DFT results

According to r2SCAN+rVV10, the antipolar o-phase (Pbca) of Hf0.5Zr0.5O2 in which N replaces 3.12% of the host anions and charge-balancing vacancies take up 1.56% of the O sublattice (clamped to the polar phase's (111) plane at +2% biaxial strain, in its own lowest orientation, one quasi-random Hf16Zr16O61N2 cell) has an average effective coordination number of Hf of 6.7, an average bond length of Hf of 2.148 angstrom, an average effective coordination number of Zr of 6.7, an average bond length of Zr of 2.164 angstrom, an average effective coordination number of O of 3.4 and an average bond length of O of 2.155 angstrom.
At the r2SCAN+rVV10 level, polar orthorhombic (Pca21) Hf0.5Zr0.5O2 (clamped to the polar phase's (011) plane at -1% biaxial strain, in its own lowest orientation, one quasi-random Hf16Zr16O64 cell) shows an average effective coordination number of Hf of 6.8, an average bond length of Hf of 2.127 angstrom, an average effective coordination number of Zr of 6.8, an average bond length of Zr of 2.140 angstrom, an average effective coordination number of O of 3.4 and an average bond length of O of 2.132 angstrom.
According to r2SCAN+rVV10, antipolar orthorhombic (Pbca) HfO2 with N on 3.12% of the anion sites and H on 3.12% of the anion sites (stress-free, Hf32O60N2H2 cell) has an average effective coordination number of Hf of 6.8, an average bond length of Hf of 2.134 angstrom, an average effective coordination number of O of 3.5, an average bond length of O of 2.132 angstrom, an average effective coordination number of N of 4.0 and an average bond length of N of 2.112 angstrom.
According to r2SCAN+rVV10, polar orthorhombic (Pca21) Hf0.5Zr0.5O2 with Sc on 12.5% of the cation sites and compensating vacancies on 3.12% of the O sites ((001) film at 0% biaxial strain, one quasi-random Hf14Zr14Sc4O62 cell) has an average effective coordination number of Hf of 6.7 and an average bond length of Zr of 2.137 angstrom.